Computed values

A freestanding sheet of ZnPS3 [P-1] (2-layer-thick film) was studied in r2SCAN+D3(BJ) (remark: doubtful), where its directional harmonic mean hole mass ⟨1/mh*⟩⁻¹ equals 1.255 m₀.

The point defect Bi(Te) in TaK3SeTe3 [R3m] (1/12 substitution) was studied in GGA-PBEsol (remark: doubtful: this method may have relaxed the cell to another structure than the given one), where its ΔE_sub equals 2.33 eV.

Within BLYP, Ba3Ti2MnO9 (barium titanium manganese oxide) [P-3m1] is found to have a maximum spin magnetic moment on a single atom of 2.609 μ_B.

A neutral Pt-on-Rh antisite in RhPt5In2 [Pbam] (32-atom cell, from the pure elements) was studied in r²SCAN, where its formation energy equals -0.28 eV.

A thin film exposing the (11-20) face of SrHgO2 (strontium mercury oxide) (thickness ≈ 12 Å) was studied in PBEsol+D3(BJ), where its IP equals 4.46 eV.

2H-BaNiO3 [P63/mmc] was studied in r²SCAN, where its incompressibility equals 99 GPa.

Al2GaIn2B3P8 [P222] was studied in r²SCAN, where its ρ equals 3.665 g cm⁻³, its average nearest-neighbor distance equals 2.165 angstrom, its a-axis lattice constant equals 5.144 angstrom, its lattice constant b equals 5.170 angstrom, its c-axis length equals 10.79 angstrom and its average distance from Ga to its 4 nearest neighbors equals 2.355 angstrom.

intermetallic Zr13V2Ni12Al3 [Pm] (well-separated dopants) was studied in HISS, where its DOS near EF (about ±0.4 eV) equals 0.492 states/eV per atom, its spin polarisation near the Fermi level equals -5.01 %, its M_tot per cell equals 4.902 μ_B and its maximum spin magnetic moment on a single atom equals 2.823 μ_B.